Computed values

- K2O [#62]: BEEF-vdW calculated energy band gap 2.01 eV
- Pt3Mn4 [R3], at 20 GPa: HSE12s (remark: not the ground state) net magnetic moment μ 2.57 Bohr magnetons per atom